{"formula": "LuYAg2Se4", "sg": "#74", "xc": "HSE06", "computed minimum direct energy gap [eV]": 2.79}
{"formula": "MoS2Cl3", "sg": "#71", "xc": "PBE", "mass density [g/cm^3]": 2.89, "ΔE vs. competing phases [meV per atom]": 63, "cohesive energy (E_coh) [eV per atom]": 3.45}
{"formula": "inverse spinel nickel ferrite", "sg": "#74", "xc": "PBE+U", "magnetization M [μB per atom]": 0.3, "experiment": "NiFe2O4 (Fd-3m): saturation moment per atom 0.317 μB"}
{"formula": "RbMnO2", "sg": "Cmcm", "xc": "r2SCAN+rVV10", "E(lowest non-FM order) − E(FM) [meV per magnetic atom]": -78}